Simulation summary

ordered WS$_{0.75}$Se$_{1.25}$ (Pm), under biaxial strain of -0.8% in the (001) plane by GFN1-xTB (tight binding) (remark: doubtful: it relaxed to a cell whose proportions differ from the given one's by over 8%) → average volume per atom 17.8 Å^3/atom
Al$_{3}$Rh$_{4}$Sc (Pmmm) by MS-PBEl → average volume per atom 14.1 Å^3/atom